A sheet of Mg2Al2S3Te2 in P-3m1 (2 layers) was studied in rev-vdW-DF2, where its calculated band-gap energy equals 2.3 eV. Within DFT-LDA, a two-dimensional structure of tetragonal CrCu2S4 in No. 111 (2 layers) is found to have a calculated band-gap energy of 0.3 eV. Within HSE12, the (11-20) surface of RhPtCu2 in R3m (5.3 Å film) is found to have a calculated band-gap energy of 0.0 eV. A film, in (010) orientation, of Mo5TiV6 (about 13 Å thick ({110} on the underlying cubic axes), with W for the outermost V) was studied in DFT-LDA, where its calculated band-gap energy equals 0.0 eV. rhombohedral Ca4ClIN2 in No. 166 was studied in HSE12s, where its calculated band-gap energy equals 3.5 eV. Within HISS, a hexagonal Cu3Ni2Pt(11-20) slab in No. 187 (3.9 Å film) is found to have a calculated band-gap energy of 0.0 eV. Within EV93, the (10-10) surface of Cd5ZnSe6 in P31m (12.8 Å film) is found to have a calculated band-gap energy of 1.8 eV. The (100) surface of V3W2Mo3 in Immm (4.6 Å film) was studied in r2SCAN+SOC, where its calculated band-gap energy equals 0.0 eV.